First-principles data

Task: estimate the GGA-PBEsol result for Au<sub>6</sub>Ag<sub>15</sub>Zn<sub>11</sub>Ni [Cm, No. 8].
Answer: density of electronic states g(E) within roughly 0.4 eV on either side of the Fermi level 0.294 states/eV per atom

Q: What does GGA-PBEsol give for Zn-site Sn (site 3 of 5) in Zn<sub>15</sub>In [P-6m2, No. 187] (1 out of 45)?
A: The density of electronic states g(E) within roughly 0.4 eV on either side of the Fermi level is 0.240 states/eV per atom.

Q: What does LDA give for Rh-site Au (site 2 of 2) in HfNbRh<sub>6</sub> [P-6m2, No. 187] (1 out of 18)?
A: The density of electronic states g(E) within roughly 0.4 eV on either side of the Fermi level is 0.829 states/eV per atom.

Task: estimate the r2SCAN+SOC result for La-site Sr in LaRh<sub>3</sub>Ga<sub>2</sub> [P6/mmm, No. 191] (1 out of 6).
Answer: density of electronic states g(E) within roughly 0.4 eV on either side of the Fermi level 0.484 states/eV per atom

Task: estimate the HSE06 result for Ir-site Cu (14-fold site) in RuIr<sub>2</sub>NiAl<sub>4</sub> [P4mm, No. 99] (1 out of 8).
Answer: density of electronic states g(E) within roughly 0.4 eV on either side of the Fermi level 0.203 states/eV per atom

Q: What does HSE03 give for a neutral Al vacancy in Ag2CuAl [P2/m] (32-atom cell)?
A: The density of electronic states g(E) within roughly 0.4 eV on either side of the Fermi level is 0.247 states/eV per atom.

Task: estimate the r2SCAN+rVV10 result for Ga-site Sn in La<sub>4</sub>Ga<sub>2</sub>Al [R-3m, No. 166] (1 out of 8).
Answer: density of electronic states g(E) within roughly 0.4 eV on either side of the Fermi level 0.855 states/eV per atom

Q: What does r2SCAN+SOC give for Zn-site Hg (site 2 of 2) in Zr<sub>4</sub>NiZn<sub>3</sub> [P4/mmm, No. 123] (1 out of 12)?
A: The density of electronic states g(E) within roughly 0.4 eV on either side of the Fermi level is 0.770 states/eV per atom.

Q: What does MS0 give for Pd<sub>5</sub>Al<sub>6</sub> [C2/m, No. 12]?
A: The density of electronic states g(E) within roughly 0.4 eV on either side of the Fermi level is 0.300 states/eV per atom.

Q: What does GGA-PBEsol give for YRh<sub>2</sub>B<sub>2</sub>C [Fmmm, No. 69]?
A: The density of electronic states g(E) within roughly 0.4 eV on either side of the Fermi level is 0.364 states/eV per atom.

Q: What does GGA-PBEsol give for Au-site Pt in LaAuAs [P6<sub>3</sub>/mmc, No. 194] (1 out of 8)?
A: The density of electronic states g(E) within roughly 0.4 eV on either side of the Fermi level is 0.653 states/eV per atom.

Q: What does r²SCAN give for Sr2IrCuO6 [I4/m] (remark: not the ground state)?
A: The density of electronic states g(E) within roughly 0.4 eV on either side of the Fermi level is 0.278 states/eV per atom, the spin polarization near the Fermi level is 23.99 % and the largest on-site spin moment is 1.298 Bohr magnetons.